DFT results

According to SG4, a neutral W vacancy (site 3 of 6) in ordered Ta₀.₅Nb₀.₅W₇ (Cmmm) (32-atom cell) has a density of states within about 0.4 eV of the Fermi energy of 0.507 states/eV per atom.

According to DFT (LDA), the PtNi₃ (112̄0) surface (R3̄m) (6.5 Å film) has a density of states within about 0.2 eV of the Fermi energy of 1.858 states/eV per atom, a DOS spin polarization near E_F of -67.31 % and a maximum atom-resolved spin moment of 0.793 Bohr magnetons.

According to optB86b-vdW, a Bi-for-Te substitution (site 5 of 5) in Zr₄SnSe₅Te₅ (P3m1) (1 in 15) (remark: doubtful: it includes the strain energy of another functional's geometry) has a ΔE_sub of 1.6 eV.

According to PBEsol+SOC, a neutral Bi vacancy in Ba₂CuBiO₆ (I4/mmm) (40-atom cell) (remark: doubtful: the moment doesn't fit the electron count, so bands are partly filled on this k-mesh) has a total spin moment m_s of the cell of 2.412 Bohr magnetons, a maximum atom-resolved spin moment of 0.311 Bohr magnetons and a maximum absolute m_orb over all atomic sites of 0.007 Bohr magnetons.

According to rev-vdW-DF2, Hf2Ti2SnS10 (C2/m) has a hole effective mass (harmonic mean over directions) of 0.781 m_0.

According to DFT-PBEsol, a Cr-for-Ge substitution (site 1 of 3) in IrGe₄ (P3₁21) (1 in 24) has a density of states within about 0.4 eV of the Fermi energy of 0.309 states/eV per atom, a DOS spin polarization near E_F of 10.35 %, a total spin moment m_s of the cell of 2.966 Bohr magnetons and a maximum atom-resolved spin moment of 2.974 Bohr magnetons.

At the DFT-PBEsol level, the ordered PbSe₀.₅Te₀.₅ (112̄0) surface (R3m) (4.3 Å film) shows a specific surface energy of 0.3 J m⁻².

At the SOGGA level, a neutral interstitial H atom in SrNi₄SbAs₂ (P4/mmm) (32-atom cell) shows a density of states within about 0.4 eV of the Fermi energy of 0.666 states/eV per atom.